CsCa4Nb5WO20 (space group P-1) was studied in DFT-r2SCAN, where its mean atomic volume equals 15 Å³ per atom.
Li7SrCo10Al12 (space group Amm2) was studied in DFT-r2SCAN, where its mean atomic volume equals 15 Å³ per atom.
Within DFT-HSE06, BaZnAsF (space group P4/nmm) is found to have a computed smallest direct gap of 1.00 eV and a computed energy gap including spin-orbit interaction of 0.88 eV.
A (0001) slab of hexagonal AuTaTiN (space group P63mc, no. 186) was studied in DFT-r2SCAN, where its adsorption energy of the undissociated H2O molecule with the r²SCAN meta-GGA equals -0.79 eV.
orthorhombic VTa2N5 (space group Cmcm, no. 63) was studied in DFT-r2SCAN, where its bulk modulus B0 equals 219 GPa.
cubic InPtCaLi (space group F-43m, no. 216) was studied in DFT-r2SCAN, where its mean atomic volume equals 20 Å³ per atom.
orthorhombic CuNi5Nb2 (space group Pmm2, no. 25) was studied in DFT-r2SCAN, where its heat of formation equals -0.2 eV atom⁻¹.
Within DFT-r2SCAN, monoclinic Co2SbTe2Se (space group P21/c, no. 14) is found to have a crystallographic density Dx of 7.79 g/cc, an E_compound − E_competing phases of 31 meV atom⁻¹, a cohesion energy of 3.38 eV atom⁻¹ and a DOS at EF of 0.28 per eV per atom.
Within r²SCAN+rVV10, triclinic NaTeOF5 (space group P1, no. 1) is found to have an EST (hole) of 1.43 eV and a self-trapped hole level depth of 2.91 eV.
Within r²SCAN+rVV10, Zn4In3Ga3As6Te4 (space group Pc) is found to have a heat of formation of -0.4 eV atom⁻¹.
Within DFT-r2SCAN, a neutral scandium monovacancy in monoclinic ordered Sc2Te0.5S2.5 (space group C2/m, no. 12) is found to have a ΔM_tot per vacancy of 0.00 μ_B.
Within DFT-r2SCAN, tetragonal Au2SrO4 (space group I41/a, no. 88) is found to have a crystallographic density Dx of 9.21 g/cc, an E_compound − E_competing phases of -220 meV atom⁻¹ and a cohesion energy of 4.10 eV atom⁻¹.